{"compound": "diamond cubic Si", "space_group": "Fd-3m", "system": "interstitial Zr, charge 0, spin 1, about C3v symmetry, nucleus: Si with 4 Si at 2.34 to 2.47 Å and 1 Zr at 2.78 Å, 2.78 Å from the atom with the most spin, mean of 3 alike", "method": "DD-PBE0 on HSE06 geometries", "remark": "the ground state is unsure; not fully relaxed; the isotropic part lacks core polarization", "A_iso(²⁹Si) [MHz]": -1.27, "b(²⁹Si) (A∥ = a + 2b) [MHz]": -5.64}